Formula  Symmetry  System  observed  Method  Result
SrZrO$_3$ (SZO)  R3c, #161  -  SrZrO3 (Pnma): density 5.48 g/cm³  PBEsol  density 5.465 g/cm3; average nearest-neighbor distance 2.166 angstrom; cell length a 5.815 angstrom; unit-cell parameter c 14.12 angstrom; avg. NN distance at the Zr site (6 neighbors) 2.089 angstrom
BiTl$_2$FeO$_6$  P1, #1  magnetic ordering: UUD  -  PBEsol  maximum spin magnetic moment on a single atom 3.619 Bohr magnetons; energy relative to the FM-initialized state -52.35 meV per Fe atom
MnPd$_3$Co$_3$Pt  P4mm, #99  keeping the MnFe$_3$Co$_3$Pt lattice  -  TM  net magnetic moment μ 1.21 μ_B/atom
Y4AlBi5  I4/m  -  -  BEEF-vdW  theoretical band gap 0.00 eV
CN$_2$OTe$_2$  P2$_1$2$_1$2$_1$, #19  -  -  rev-vdW-DF2  density 4.395 g/cm3; average nearest-neighbor distance 1.676 angstrom; cell length a 4.335 angstrom; unit-cell parameter b 9.995 angstrom; avg. NN distance at the Te site (2 neighbors) 1.974 angstrom
InGa$_2$AuP$_4$  P-42m, #111  -  -  PBEsol  volume 21.4 A^3/atom
Zn$_3$CuS$_4$  P-43m, #215  uniaxial strain ε = +1% along [111]  -  r²SCAN  theoretical band gap 0.00 eV
ZnTe (zinc telluride)  -  [110], [001] shear strain component = +2.25%  -  HSE06  average nearest-neighbor distance 2.651 angstrom; minimum distance from Te to its nearest neighbors 2.651 angstrom; maximum first-shell bond length around tellurium 2.671 angstrom